hexagonal La<sub>2</sub>O<sub>3</sub> (space group P-3m1), H interstitial (H<sub>i</sub>), charge 0, spin 1/2, about D3d symmetry, nucleus: O with 4 La at 2.35 to 2.44 Å and 1 H at 2.47 Å, 2.47 Å from the atom with the most spin, mean of 6 alike by HSE06 hybrid DFT (remark: this charge is never the stable one) => isotropic hyperfine parameter a for ¹⁷O -11.8 MHz, axial component of the ¹⁷O hyperfine tensor, (A∥ − A<sub>iso</sub>)/2 -9.56 MHz, ¹⁷O quadrupole coupling constant -0.47 MHz, quadrupole asymmetry parameter 0.63, Voronoi spin population of the atom 0.053 electrons, integrated s spin density inside the atomic PAW sphere 0.002 electrons
diamond cubic Si (space group Fd-3m), Pd on Si's site, charge -1, spin 1/2, about C1 symmetry, nucleus: Si with 4 Si at 2.35 to 2.38 Å, 3.67 Å from the atom with the most spin, mean of 2 alike by r2SCAN on HSE06 geometries (remark: not the lowest state that a search found; the ground state is unsure; rough, as it's sensitive to the k-mesh; the isotropic part lacks core polarization) => isotropic HFCC of ²⁹Si -22.5 MHz, axial component b of the ²⁹Si hyperfine tensor (A∥ = a + 2b) -2.45 MHz
transition state of the gas-phase protolysis Pt(CH3)3Cp + CH3OH → Pt(CH3O)(CH3)2Cp + CH4, singlet path by ωB97X-D3(BJ) => imag. freq. (abs. value) 1301 cm⁻¹, net Hirshfeld charge on the first reactant moiety 0.20 e
pristine surface of amorphous InGaZnO<sub>4</sub>, surface Zn atom (bonded to 3 O; 1.7 Å below the adsorbate-free surface's top heavy atom) beside intact adsorbed SiMe3(NHSiMe3), coverage 0.86 per nm² by r2SCAN ΔSCF on r2SCAN+rVV10 geometries (remark: its lab check passed, but had no case like this; one small patch, and a learned potential made the glass; a bond of the surface opens) => Zn 2p3/2 core-level shift with respect to the substrate line 0.88 eV, initial-state component of the Zn 2p3/2 binding energy shift with respect to the substrate line 0.87 eV, Zn 2p3/2 final-state shift vs. the substrate line 0.01 eV
TiCpCl3 adsorbed on Si-terminated C54-TiSi2(111) by detailed balance with unit sticking on optB88-vdW//rev-vdW-DF2 (remark: the same calculation in rev-vdW-DF2 missed its lab check on binding energies) => desorption rate constant at 200 °C, log10(k/s⁻¹) 10.0, desorption rate constant at 300 °C, log10(k/s⁻¹) 11.2, desorption rate constant at 400 °C, log10(k/s⁻¹) 12.0
amorphous In-Ga-Zn oxide (In:Ga:Zn = 1:1:4), In atom (with a share of the trapped electrons; neighbours O at 2.17, 2.19, 2.20 and 2.42 Å; nearest metal Ga at 3.16 Å; 1.92 Å from the defect) at an O vacancy (charge 0; the missing O was bonded to 1 In, 1 Ga and 1 Zn; nearest metals In at 1.9 Å, Zn at 2.0 Å, Ga at 2.0 Å, Zn at 3.2 Å and Zn at 3.3 Å) by HSE06 on r2SCAN geometries (remark: such values missed their lab check, which had only other elements; a learned potential made the glass; it may ionize in a larger cell; the sign means little, as η is near 1) => ¹¹⁵In quadrupolar coupling constant C_Q -159 MHz, η (EFG) 0.87
amorphous In-Ga-Zn oxide (In:Ga:Zn = 1:2:1), O atom (bonded to 2 Ga and 2 Zn; to 2 Ga and 1 Zn without the defect; 3.64 Å from the defect) at an O vacancy holding one H (charge -1; as H on metal; the missing O was bonded to 1 In, 1 Ga and 1 Zn; nearest metals In at 2.0 Å, Zn at 2.1 Å, Ga at 2.6 Å, Ga at 3.2 Å and Zn at 3.5 Å) by HSE06 on r2SCAN geometries (remark: such values missed their lab check; a learned potential made the glass; metals trap two of the electrons, and in HSE06 such forms are almost never as stable as charge +1; includes a lasting rearrangement of the glass) => oxygen-17 quadrupolar coupling C_Q -2.58 MHz
isolated Ir atom on a suspended pristine 1T-ZrS<sub>2</sub> monolayer by r2SCAN+rVV10 (remark: this method missed its lab check; may not be converged) => relative energy of the permeation transition state (reference: isolated atom) -3.23 eV, saddle-point energy for Ir permeation through the sheet, relative to bulk Ir 4.36 eV
bare Cu(111), surface Cu atom (bonded to 9 Cu, and to N of the adsorbate; level with the adsorbate-free surface's top heavy atom; one of 3 alike) beside reacted NF3 (split into FN (on Cu) and 2 × F (on Cu)), coverage 1.14 per nm² by r2SCAN on r2SCAN+rVV10 geometries (remark: other products may be lower) => initial-state Bader charge of Cu (no core hole) 0.22 e, Bader charge on Cu in the core-hole state, including the charge of the hole 0.69 e, CLS_max − CLS_min for Cu 2p3/2 over like atoms (initial state) 0.07 eV
HfO<sub>2</sub> in space group Pca2₁ (No. 29), (101) film at -1% biaxial strain, uniform polarization reversal with oxygen crossing the cation planes, through Pbcm by DFT-LDA (remark: the same calculation in r2SCAN+rVV10 missed its lab check; real films switch at far lower fields) => intrinsic switching field from the maximum slope of the energy path, forward 17.5 MV/cm, intrinsic coercive field from the maximum slope of the switching path, backward 17.5 MV/cm
L12 AuCu<sub>3</sub>, r2SCAN structure by PBEsol + Boltzmann transport with a constant mean free path (remark: the same calculation in r2SCAN missed its lab check; the mean Hall coefficient's sign depends on the scattering that is assumed) => ordinary R<sub>H</sub> (295 K, B → 0) 0.014 ×10⁻¹⁰ m³/C
reaction CH<sub>3</sub>OH* + O* → CH<sub>3</sub>O* + OH* on the Mo(321) surface by RPBE//rev-vdW-DF2 (remark: a lower minimum lies just before the saddle; no saddle was found on the path) => activation energy along the proposed path, from separately adsorbed reactants 0.10 eV
amorphous phase of In-Ga-Zn-O with 5:1:6 cation stoichiometry, Zn atom (bonded to 4 O; 2.51 Å from the defect) at interstitial H (charge +1; as a hydroxyl; nearest metals Zn at 2.5 Å, In at 2.6 Å, In at 2.7 Å, In at 3.1 Å and Ga at 3.2 Å) by LAK on r2SCAN geometries (remark: such values missed their lab check; a learned potential made the glass) => ⁶⁷Zn NMR quadrupolar coupling parameter C_Q 27.1 MHz
amorphous phase of In-Ga-Zn-O with 2:3:1 cation stoichiometry, O atom (bonded to 2 In, 1 Ga and 1 Zn; 3.24 Å from the defect) at an O vacancy holding two H (charge +2; as one H on metal and a hydroxyl; the missing O was bonded to 1 In and 2 Ga; nearest metals Ga at 2.0 Å, In at 2.0 Å, Ga at 2.5 Å, Zn at 3.5 Å and Ga at 3.5 Å) by LAK on r2SCAN geometries (remark: such values missed their lab check; a learned potential made the glass; the sign means little, as η is near 1) => oxygen-17 quadrupolar coupling C_Q 3.81 MHz
HfO<sub>2</sub>:Gd (Pca2₁, 12.5% cation-site substitution, 3.12% of O sites vacant for charge balance), (001) film at 0% biaxial strain, one quasi-random Hf28Gd4O62 cell by DFT-LDA (remark: not checked against measurements) => unit-cell dimension a 5.198 angstrom, lattice constant b 5.024 angstrom, cell parameter c 5.071 angstrom
gas-phase dissociative electron attachment e⁻ + Ru(MeCp)H → Ru(MeCp)⁻ + H by PBE0-D3(BJ)//ωB97X-D3(BJ) (remark: not checked against measurements; a ground state's spin is unsure) => thermochemical threshold E<sub>th</sub>(0 K) 2.61 eV
Si dangling bond (backed by two Ge and one Si) with N in place of the Si near the interface of HfO2/SiO2 on Si0.75Ge0.25(001) strained to Si, 0.6 Å into the Si0.75Ge0.25 from interface 4, the lower (001) face of Si0.75Ge0.25 against SiO2 by HSE06 hybrid DFT (remark: one site in one model) => net spin moment, q = 0 0.00 μ_B, d<sub>min</sub> of the N atom (bond to Si, q = 0) 1.781 angstrom, IAO partial charge on N (charge state 0) -0.91 e
gaseous ZrCl(OMe)3, name: chlorotrimethoxozirconium by ωB97M-V without VV10//ωB97X-D3(BJ) (remark: not checked against measurements) => α<sub>iso</sub> (static, electronic) 16.4 Å³
Ni2Si (space group Pnma), slip by [100] on (001), between atomic planes 0.64 Å apart, axes b < a < c by RPBE on r2SCAN geometries (remark: not checked against measurements) => unstable stacking fault energy γ<sub>usf</sub> with relaxation only normal to the slip plane 1334 mJ/m²
hexagonal TaN (space group P-6m2), WC-type structure, in compression along [2-1-10], other stresses relaxed by RPBE => true compressive stress at 12% compression 102.2 GPa, true compressive stress at 14% compression 127.6 GPa, true compressive stress at 16% compression 155.4 GPa, true compressive stress at 18% compression 186.5 GPa, true compressive stress at 20% compression 220.8 GPa
reaction of MoOCl<sub>4</sub> with HI to form MoOCl<sub>3</sub>I and HCl in the gas phase by PBE0-D3(BJ)//ωB97X-D3(BJ) (remark: the same calculation in ωB97M-V missed its lab check on activation energies) => activation enthalpy at 298 K relative to the separated reactants on the singlet surface 40.1 kJ/mol
amorphous phase of In-Ga-Zn-O with 2:1:1 cation stoichiometry, Ga atom (bonded to 5 O; 3.56 Å from the defect) at interstitial H (charge +1; as a hydroxyl; nearest metals Zn at 2.5 Å, In at 2.6 Å, In at 2.7 Å, In at 2.9 Å and In at 3.2 Å) by LAK on r2SCAN geometries (remark: such values missed their lab check; a learned potential made the glass) => NQCC C_Q for Ga-71 13.0 MHz
aqueous cleavage of the Si-As bond of Si(OH)3-AsH2 (a cluster model of arsenic-doped silicon) by HF, 3 further explicit waters, etchant at 1 mol/L, an alternative to the lowest path found, associative path by PBE0-D3(BJ)/SMD//B3LYP-D4 (remark: this method missed its lab check) => ΔG‡ at 25 °C (maximum rise in G from the reactants or any prior minimum) 58.6 kJ/mol
overlayer of CN on Si-terminated HfSi(210) (b < c < a setting), 1.07 nm² cell by optB88-vdW//rev-vdW-DF2 (remark: not checked against measurements; the surface itself rearranges; at best metastable in rev-vdW-DF2) => adsorbate formation energy, averaged over all adsorbates at 9.4/nm², with respect to CH<sub>4</sub>(g), NH<sub>3</sub>(g) and H<sub>2</sub>(g) 2.45 eV